## β-gallium oxide, missing O atom complexed with Ga-site Be, most stable geometry for each charge state
r2SCAN meta-GGA results
remark: not checked against measurements
Ω_rel for q = -1 with E_F at the valence-band maximum: -2.6 Å^3
relaxation volume at charge -1, Fermi level at the bottom of the conduction band: -9.8 Å^3
dΔE_f/dε for (001) in-plane biaxial strain (positive in tension), q = -1, ε_F = 0 at the VBM: 81 meV/%
strain sensitivity of the charged-state formation energy at the VBM, q = -1, uniaxial tensile stress along [100], signed per unit tensile strain: -73 meV/%